Computed values

At the PBEsol on HSE06 geometries level, a defect pair of a hydrogen interstitial defect and a vacancy on the gallium sublattice in InGaZnO$_4$ [P2/m] (Ga and Zn ordered in rows, charge -1, spin 1/2, about C1 symmetry, nucleus: O with 2 Ga at 1.89 to 2.18 Å and 2 Zn at 1.98 to 1.99 Å, 2.55 Å from the atom with the most spin) (remark: this charge is never the stable one) shows an isotropic ¹⁷O hyperfine constant A$_{iso}$ of -11.9 MHz, an anisotropic ¹⁷O hyperfine coupling constant b (A∥ = a + 2b) of -12.7 MHz and a site spin magnetisation (Voronoi-cell integration) of 0.077 electrons. According to ωB97M-V/SMD//B3LYP-D4, the third transition state in the aqueous cleavage of the Zn-O bond of Zn(OH)(H2O)2-OSn(OH)3 (a cluster model of an oxide of In, Ga, Zn or Sn, such as IGZO or ITO) by oxalic acid (3 further explicit waters, etchant at 1 mol/L, a path on which the metal first binds the new group; at this point: Zn-O breaks) has a central Zn atomic charge (IAO) of 1.57 e and a net atomic charge of the leaving O from IAO population analysis of -0.91 e. According to DFT-PBEsol, the [1$\bar{1}$1]-oriented step edge on the (110) face of Mo [Im$\bar{3}$m] (unreconstructed monolayer-high step modeled by a (3 2 $\bar{1}$) vicinal slab with 6.4 Å terraces, at the Mo site having 10 neighbors within a radius of 3.25 Å) has an outward relaxation perpendicular to the vicinal surface relative to the bulk-terminated position of -0.09 Å, an average relative bond-length change Δd/d$_{bulk}$ of -1.7 % and an ε$_d$ − E$_F$ (occupied states only) of -2.39 eV. According to hybrid DFT (HSE06), one added water molecule (whole or as two hydroxyls) in amorphous In-Ga-Zn oxide (In:Ga:Zn = 10:1:1) (at a site beside a void where it rests at charge 0 as two hydroxyls, with O bonded to In at 2.26 Å, In at 2.32 Å, In at 2.33 Å, and O bonded to In at 2.15 Å, In at 2.18 Å, Fermi level at the conduction band minimum, against water vapour) (remark: a learned potential made the glass; not checked against measurements, and a related check on crystals missed; without dispersion; one site in one model) has an E$_f$ (q = 0) of -1.17 eV. At the one-shot HSE06 on r2SCAN+rVV10 orbitals and geometries level, a free-standing (001) film of 6 cation layers cut from θ (C2/m) Al2O3 (indexed on a 11.8 × 2.9 × 5.6 Å cell, 2×1 cell, with 3 HF taken up on each face per 34 Å² cell) (remark: not checked against measurements) shows a specific surface energy (mean of both faces, relative to the crystal and free HF at 0 K) of -1.0 J m⁻², an energy relative to bulk corundum (α phase, R$\bar{3}$c) and isolated HF at 0 K of -131.7 meV per cation, an energy of the crystal that it was cut from relative to the bulk α (corundum, R-3c) phase of 45.1 meV per cation and a binding energy per adsorbed HF relative to the pristine film (negative for favorable binding) of -2.379 eV. At the rev-vdW-DF2//r2SCAN+rVV10 level, the reaction Si-H* + Sn(NMe2)4 → Si-Sn(NMe2)3* + HNMe2 (ligand exchange on a hydrogen-ended surface) on Si(100) (2×1) surface with two H per dimer, one on each dimer atom (in-plane supercell area 1.18 nm²) (remark: not checked against measurements) shows an activation barrier from the adsorbed state of 0.44 eV, a ΔE‡ measured from the infinitely separated reactants of -0.16 eV, a ΔE‡_rev (adsorbed products) of 1.08 eV and an overall kinetic barrier for reaction and desorption (largest cumulative climb between any state and a later one) of 0.44 eV. According to CCSD(T)//ωB97X-D3(BJ), the gas-phase dissociative ionization e⁻ + ScH(vinyl)2 → Sc(vinyl)2⁺ + H + 2 e⁻ (remark: not checked against measurements) has a 0 K thermochemical threshold energy of 8.82 eV. According to PBE0-D3(BJ)//ωB97X-D3(BJ), the reaction ScBr$_2$(NH$_2$)(g) + e⁻ → ScBr$_2$(g) + NH$_2$⁻(g) (remark: not checked against measurements) has a 0 K thermochemical threshold energy of 3.76 eV. At the DFT (r2SCAN) level, Si substituting for Ni at the coincidence interface of NiAl(110) with Ru(0001) (substituting on the most open Ni site, one solute atom per 0.93 nm², matched at 8:15 surface cells, rotated by 30°, Ru strained by -0.2% and -2.2%) (remark: not checked against measurements; an idealized interface, with no sites tried inside the Ru) shows an energy change on moving the solute from a substitutional site in bulk NiAl to the segregation site of -1.86 eV. According to RPBE on r2SCAN geometries, vacancy-mediated migration of aluminum in Mo$_2$N [I4$_1$/amd] (on the Mo sublattice, in a pair with one Mo vacancy) (remark: not checked against measurements; the host's order may not be its lowest; the perfect host can distort, which makes this less sure; the ideal crystal is unstable in this method; may not be converged with the cell's size) has a solute–vacancy binding energy (positive = attractive) of 0.00 eV. According to DFT (r2SCAN), a defect pair of a hydrogen interstitial defect and antisite oxygen on the nitrogen sublattice in sinoite (Si$_2$N$_2$O) (charge 0, atom: N with 3 Si at 1.70 to 1.71 Å, 4.1 Å from the defect) has a N Bader charge q (ground state) of -2.31 e and a defect-induced change in the Bader charge on nitrogen of 0.00 e. According to transition-state theory on optB88-vdW//r2SCAN+rVV10 (no better than guessing on published processes), the initial uptake of MoOCl4 with no inhibitor on bare NiSi(010), in the setting Pnma, whose b is the shortest axis versus amorphous SiO2 with 4.1 OH per nm² (precursor at 10 Pa) (remark: r2SCAN+rVV10 missed its lab check on sticking probabilities; first steps on ideal surfaces, not a film's selectivity; one patch of a glass that a learned potential made; the slab has a lower form; this approach missed its lab check on selectivity; uptake on NiSi(010) may be too high) has a log10 of the uptake rate ratio, NiSi(010) versus SiO$_2$, 250 °C of 1.1, a log10 of the uptake rate ratio, NiSi(010) versus SiO$_2$, 400 °C of 1.9 and a log10 of the uptake rate ratio, NiSi(010) versus SiO$_2$, 550 °C of 2.4. According to r2SCAN on r2SCAN+rVV10 geometries, one CO molecule in non-crystalline Si$_4$O$_5$N$_2$ (remark: not checked against measurements; a learned potential made the glass; for the intact gas, which may also react with the glass; in some cells a lower site may be missing) has an incorporation energy at the lowest-energy site (relative to the isolated gas species, negative if bound, median of 5 supercells) of 0.11 eV. According to transition-state theory on r2SCAN+rVV10, the reaction [C5H4N]* + Hf(NEtMe)4 → NEtMe* + [C5H4N]Hf(NEtMe)3* (Hf(NEtMe)4 = tetrakis(ethylmethylamido)hafnium) at a full inhibitor layer of pyridine (bound by pyridine → C5H4N* + ½ H2; 4.7 per nm²), less one molecule per cell, on bare copper(111) (1.48 nm² surface unit cell, gas-phase pressure of 10 Pa) (remark: not checked against measurements; a surface atom is drawn up, over an unknown barrier; from a constrained structure, not a true saddle; with estimated vibrations) has a base-10 logarithm of the Arrhenius A factor for reaction from the adsorbed precursor state in s⁻¹ at 250 °C of 12.4 and a log10 of the rate constant from the adsorbed state in s⁻¹ at 250 °C of -17.0. At the optB88-vdW//rev-vdW-DF2 level, SiF$_4$ on the Ni/Si-terminated (111) surface of NiSi (remark: the same calculation in rev-vdW-DF2 missed its lab check) shows an adsorption energy E$_{ads}$ (negative = bound) of -0.30 eV and a formation energy referenced to gas-phase HF, SiH$_4$ and H$_2$ of -5.66 eV. According to scalar-relativistic ωB97M-V, a pair of neutral In and Au atoms in vacuum (zero of energy at infinitely separated atoms, lowest electronic state obtained) (remark: not checked against measurements) has a potential energy of interaction with the atoms 0.9 Å apart of 498.6 eV, a potential energy of interaction with the atoms 1 Å apart of 317.7 eV, a potential energy of interaction with the atoms 1.1 Å apart of 205.5 eV, a potential energy of interaction with the atoms 1.2 Å apart of 134.3 eV, a potential energy of interaction with the atoms 1.3 Å apart of 88.34 eV and a potential energy of interaction with the atoms 1.4 Å apart of 57.28 eV. At the DFT (r2SCAN) level, an In atom (neighbours O at 2.09, 2.13, 2.18, 2.25 and 2.32 Å; nearest metal Zn at 3.34 Å; 2.73 Å from the defect) at an O vacancy (charge +2; the missing O was bonded to 4 In and 1 Zn; nearest metals Zn at 2.2 Å, In at 2.5 Å, In at 2.6 Å, In at 2.7 Å and In at 2.8 Å) in a-In-Zn-O (cation ratio In:Zn = 5:1) (remark: not checked against measurements; a learned potential made the glass; without the cell's charged background, about 0.2 eV higher per unit of positive charge; with the core hole its sign may differ) shows an initial-state ΔBE(In 1s) vs. the In mean in the defect-free film of 0.55 eV and an initial-state In 1s core-level binding energy shift relative to the same atom in the defect-free structure of 0.45 eV. At the r2SCAN molecular dynamics level, one impact of a neutral 35 eV Ar atom on fluorinated monoclinic HfO$_2$($\bar{1}$11) surface with 18.3 F atoms per nm² (incident along the normal, aimed at a point 0.1 Å from the middle of the widest gap between the top atoms, on a line that passes 1.73 Å from F 1.0 Å above the top and 1.85 Å from F 0.3 Å above the top, slab at 0 K, depths below the host's highest atom, negative above it) (remark: one trajectory, not a mean) shows a projectile depth after 32.2 fs of -0.99 Å, a projectile depth after 40.4 fs of -1.43 Å, a projectile depth after 49.1 fs of -1.98 Å, a projectile depth after 58 fs of -2.58 Å, a projectile depth after 67 fs of -3.20 Å and a projectile depth after 75.9 fs of -3.81 Å. At the HSE06-D3(BJ)//r2SCAN+rVV10 level, the reaction Cr* + Hhfac(g) → Cr(hfac)* + H* (on O) at a top Cr atom (originally bonded to 5 O) on bare Cr2O3(01-12) (1.32 nm² cell) (remark: not checked against measurements) shows a ΔE of ligand uptake of -2.91 eV. At the r2SCAN+rVV10//PBE0-D3(BJ) level, the gas-phase reaction Al(N(CH3)2)2F → AlH(N(CH3)2)F + CH3NCH2 (remark: the same calculation in ωB97M-V missed its lab check on main-group barriers; the saddle lies below the separated products) shows a ΔH‡ at 298 K for one step of 156.6 kJ mol⁻¹. At the optB88-vdW//rev-vdW-DF2 level, Pt$_2$Si(213) surface [I4/mmm] (outer planes as cut: Si/Pt/Pt/Si at depths of 0.0/0.3/1.0/1.3 Å, axes: 4.0 × 4.0 × 6.0 Å) (remark: not checked against measurements) shows a work function φ of 5.2 eV. In the lab, Pt2Si (I4/mmm) shows a work function of 5.6 eV. At the r2SCAN+rVV10 level, the clean Ni(110) surface after uptake of 8.8 H atoms/nm² (0.68 nm² slab cell) (remark: from a provisional projection; its electronic state is in doubt) shows a mean ICOHP of the intact Ni–Ni back bonds before modification, for surface Ni bonded to 1 H of the added atoms of -1.08 eV and a final-state average ICOHP of the unbroken back bonds to Ni of surface Ni atoms having 1 added H neighbors of -1.00 eV. At the ωB97M-V//r2SCAN+rVV10 level, the reaction O-Sn(NMe2)3* + NH3 → O-Sn(NH2)(NMe2)2* + HNMe2 (co-reactant's ligand exchange; following O-H* + Sn(NMe2)4 → O-Sn(NMe2)3* + HNMe2; the grafted Sn is bonded to one O of the surface) on α-cristobalite SiO2(101) with 4.9 single silanols per nm² (1.63 nm² cell) (remark: r2SCAN+rVV10 missed its lab check on barriers) shows an activation barrier from the adsorbed state of 0.52 eV, a ΔE‡ measured from the infinitely separated reactants of -0.16 eV, a ΔE‡_rev (adsorbed products) of 0.69 eV and an overall kinetic barrier for reaction and desorption (largest cumulative climb between any state and a later one) of 0.87 eV. At the r2SCAN+rVV10//rev-vdW-DF2 level, the CHCHCHCCHCO* + O* → CCHCHCCHCO* + OH* step on the (111) surface of Ir (remark: not checked against measurements) shows a reaction energy with each species adsorbed separately of 0.40 eV.